Q: What does HSE06 ΔSCF on r2SCAN+rVV10 geometries give for a C atom (in a molecule with no bond to the surface; bonded to H, 2 C and Mo; one of 12 alike) of intact adsorbed Mo(C6H6)2 on α-cristobalite SiO2(101) with 4.9 single silanols per nm² (coverage 0.61 per nm²) (remark: not checked against measurements)?
A: The core-level C 1s binding-energy shift (relative to C bonded to H, 2 C and Mo in gaseous Mo(C6H6)2) is 0.09 eV.

Task: estimate the LC-ωPBE-D3(BJ)/SMD//B3LYP-D4 result for silicon–oxygen bond rupture by HF together with a second HF in water for the Si(CH3)2(OH)–OSiH3 cluster representing a low-k organosilicate (extra explicit H2O: 3, etchant: 1 mol/L, preassociated, mechanism: associative) (remark: this method missed its lab check).
Answer: Gibbs energy barrier at 25 °C (largest rise from the reactants or any minimum reached first) 78.5 kJ/mol and log10 of the Eyring rate per bond in s⁻¹ (25 °C, 1 mol/L of preassociated etchant) -1.0

Task: estimate the r²SCAN result for tetragonal Ta4N3 (I4/mmm) (vacancy-ordered B1 superstructure).
Answer: mean Bader charge of Ta 1.41 e and mean Bader charge of N -1.89 e

Q: What does DD-RSH-CAM give for Nb replacing Al in cubic ordered Ga0.25Al0.75P (P-43m) (ordered phase of the alloy)?
A: The zero phonon line (electron capture at charge +1) is 1.49 eV, the relaxation energy (electron capture at charge +1) is 0.17 eV, the mean phonon energy (electron capture at charge +1) is 45 meV, the lower bound on the Huang Rhys factor (electron capture at charge +1) is 3.8, the classical barrier to nonradiative capture (electron capture at charge +1) is 2.54 eV and the emission peak if radiative (electron capture at charge +1) is 1.32 eV.

Q: What does ωB97M-V/SMD//B3LYP-D4 give for the transition state in the aqueous oxidation of the Si-H bond of Si(GeH3)(SiH3)2-H (a cluster model of SiGe) by peracetic acid (3 further explicit waters, etchant at 1 mol/L, one-step oxidation; at this point: Si-O forms, H-O forms, Si-H breaks, O-O breaks and H transfer)?
A: The Si-H Wiberg bond order (bond to the leaving group) is 0.66, the intrinsic atomic orbital charge on the central Si is 0.38 e, the intrinsic atomic orbital charge on the leaving H is -0.10 e and the Si-O Wiberg bond order (forming bond) is 0.43.

Task: estimate the DD-PBE0 on HSE06 geometries result for Ga on Mg's site next to interstitial H in MgO (Fm-3m) (charge +1, spin 1/2, about C4v symmetry) (remark: this charge is never the stable one).
Answer: net spin on all the Ga atoms 0.21 electrons, net spin on all the H atoms 0.27 electrons, net spin on all the Mg atoms 0.03 electrons and net spin on all the O atoms 0.49 electrons

Q: What does r²SCAN give for Be migration by the interstitial mechanism in W (Pm-3n) (remark: not checked against measurements)?
A: The solution energy at the highest saddle (against bulk Be) is 4.00 eV.

Task: estimate the r2SCAN+rVV10//rev-vdW-DF2 result for the reaction Ru(Me-amd)2(CO)2* → Ru(Me-amd)(CO)2* + Me-amd* on Ru(10-15) precovered with 5.9 CO per nm² (1.69 nm² cell, Me-amd: N,N'-dimethylacetamidinate) (remark: the same calculation in rev-vdW-DF2 missed its lab check on clean surfaces' barriers; any barrier to entering the layer is left out).
Answer: energy of the transition state relative to the gas-phase reactant -5.81 eV

Task: estimate the r2SCAN+rVV10 result for Ta(NtBu)(NEt2)3 adsorbed on fluorinated rutile TiO2(110), with 5.2 terminal F and 5.2 bridging F per nm² (0.65 intact molecules per nm²) (remark: the gap nearly closes, so it's sensitive to the cell and method; the surface is metastable, as it has a lower form).
Answer: net Bader charge on the adsorbate 1.01 e, vacuum level shift on adsorption -2.03 eV and magnitude of the adsorbate's Hirshfeld spin moment 0.96 μB

Q: What does HSE06 give for Sb replacing Y in cubic Y2O3 (Ia-3) (Y site in a shell of 6 O, mean radius 2.28 Å, charge states -2 and -3 with net moments of 0 μB and 1 μB respectively) (remark: it has rearranged away from the named sites; one charge is never the lowest (negative U); one vibration describes it poorly; such barriers missed their lab check, and real ones can be far lower)?
A: The classical capture barrier from the configuration-coordinate curves (electron capture at charge -2) is 0.49 eV.

Q: What does HSE06 ΔSCF on r2SCAN+rVV10 geometries give for a C atom (in C5H5Mg; bonded to H, 2 C and Mg; one of 5 alike) of the adsorbed product of the step O-H* + MgCp2 → O-Mg(C5H5)* + CpH on hydroxylated bixbyite In2O3(111), with 3.4 bridging OH per nm² (coverage 0.56 per nm²) (remark: not checked against measurements; the product may have lower forms)?
A: The core-level C 1s binding-energy shift (relative to C bonded to H, 2 C and Mg in gaseous MgCp2) is -1.43 eV.

Q: What does rev-vdW-DF2 give for an ordered monolayer of C6H6O (R-OH → RO* + H*, R = phenyl, H* on a surface anion) on pristine GaN(10-10) (packing density 4.06 molecules/nm², 2 per supercell)?
A: The mean number of bonds to the surface is 1.5 per molecule, the mean bond length from the molecule's O to the surface's Ga is 1.90 Å and the bond length from the molecule's C to the surface's Ga is 2.28 Å.